Simulation summary

Q: What does r2SCAN on r2SCAN+rVV10 geometries give for Y_Hf–V_O complex at the 180° (100) domain wall in orthorhombic Pca2_1 HfO2 (with the tetragonal pattern reversed and the polar layers in register, charge +1, defect at (0, 0, 0) and (-0.25, -0.25, 0.25) of the non-polar parent's cell, 3-fold O site, one defect per 51 Å² of wall, wall moving with oxygen crossing the cation plane) (remark: not checked against measurements)?
A: The barrier for the same area of wall without the defect is 0.090 eV.